1. LiHfIrGe [F-43m, #216]: BEEF-vdW (remark: without LO-TO splitting) highest zone-center phonon frequency 433 cm-1
2. Hf2ZrTiN2 [Amm2]: r²SCAN lattice constant a 3.211 Å, lattice constant b 7.532 Å, lattice constant c 7.339 Å, density 9.807 g/cm³, mean distance to the nearest neighbour 2.166 Å, mean distance from Ti to its 3 nearest neighbours 2.102 Å